Computed values

amorphous InGaZnO4 quenched at 3 K/ps, O atom (bonded to 1 In, 2 Ga and 1 Zn; 3.49 Å from the defect) at interstitial H (charge -1; as a hydroxyl; nearest metals Zn at 2.2 Å, In at 2.6 Å, Ga at 2.6 Å, In at 2.7 Å and In at 2.8 Å) | LAK on r2SCAN geometries (remark: such values missed their lab check; a learned potential made the glass; metals trap two of the electrons, and in HSE06 such forms are almost never as stable as charge +1; includes a lasting rearrangement of the glass; the sign means little, as η is near 1) | ¹⁷O NMR quadrupolar coupling parameter C_Q: 3.05 MHz